* B on Si's site with added H near the interface of SiO2 on Si0.75Ge0.25(001) strained to Si, 3.5 Å into the Si0.75Ge0.25 from interface 1: hybrid DFT (HSE06) (remark: one site in one model; not checked against measurements) binding energy of H referenced to interstitial H (8.3 Å into Si0.75Ge0.25), Fermi energy at the VBM of Si0.75Ge0.25, positive = bound 0.94 eV, binding energy (positive if bound) relative to interstitial H 8.3 Å into the Si0.75Ge0.25, Fermi level at mid-gap of Si0.75Ge0.25 0.94 eV, dissociation energy to interstitial H 8.3 Å inside the Si0.75Ge0.25, Fermi level at the bottom of the Si0.75Ge0.25 conduction band 0.02 eV